| compound | symmetry | functional | remark | result |
|---|---|---|---|---|
| ScV3As5 | P-62m | DFT (PBEsol) | - | mean density of states in a window of roughly ±0.2 eV centred on EF 0.806 states/eV per atom; spin polarization near EF 36.23 %; largest on-site spin moment 0.892 μB |
| ordered BaGeSe1.5Te1.5 | Cm | SCAN | doubtful: it includes the strain energy of another functional's geometry | formation energy per atom -0.77 eV atom⁻¹ |